DFT results

We ran DFT-HSE06 on CrV3Se8 (#166) (remark: doubtful: the cells may be in different spin or electronic states, so their differences needn't come from the stated change) and found that its density of states within about 0.4 eV of the Fermi level is 0.299 states/eV per atom, its spin polarisation near the Fermi level is 65.84 % and its largest spin moment on one atom is 3.010 μB. When Ga4Al3In3P4Sb6 (Cm) is calculated with GW (G₀W₀@r2SCAN), the calculated band gap is 0.74 eV. We ran HSEsol on SnCaBaAsP (#36) and found that its calculated band gap is 1.01 eV. We ran DFT-r2SCAN on a neutral Zn vacancy (site 2 of 2) in Mg2Zn3S5 (Imm2) (30-atom cell) and found that its net spin moment of the cell is 2 μB and its largest spin moment on one atom is 0.318 μB.